Within TM, V2In (Cmcm) (remark: doubtful: the cell isn't fully relaxed) is found to have a near-Fermi-level density of states (DOS, window half-width ≈ 0.2 eV) of 0.945 states/eV per atom.